First-principles data

formula	system	method	remark	shortest Ni-Ni distance in the cluster [angstrom]	closest contact with a surface H atom [angstrom]	cluster net charge from Bader analysis [e]	total Hirshfeld spin moment of the cluster [Bohr magnetons]	cluster/support interaction energy with the isolated cluster kept at its adsorbed geometry (positive for attraction) [eV]
a 4-atom Ni cluster on α-cristobalite SiO2(101) with 2.4 OSiMe3 and 2.4 OH per nm²	lowest heaped or upright form	r2SCAN+rVV10	may include a change of the surface itself; an atom lies within the surface	2.24	1.81	0.19	3.8	2.64